Computed values

AM05 run on Mg3Cd2HgTe6 (space group Cm), neutral Hg-on-Te antisite (site 5 of 6), 36-atom cell, from the pure elements (remark: doubtful: it includes the strain energy of another functional's geometry) finished: defect formation enthalpy ΔHf = 2.14 eV
r²SCAN+SOC run on GaIn2BSb4 (space group Pmm2), neutral vacancy on the Ga sublattice, 32-atom supercell, referenced to the pure elements (remark: doubtful: it includes the strain energy of another functional's geometry) finished: defect formation enthalpy ΔHf = 1.84 eV
GGA-PBEsol run on Cu2RuTi3 (space group P4/mmm), neutral vacancy on the Ru sublattice, 24-atom supercell, referenced to the pure elements finished: defect formation enthalpy ΔHf = 2.72 eV
r²SCAN run on GaSr3O (space group Pm-3m), neutral N interstitial, 40-atom supercell, referenced to the pure elements (remark: doubtful) finished: defect formation enthalpy ΔHf = -0.40 eV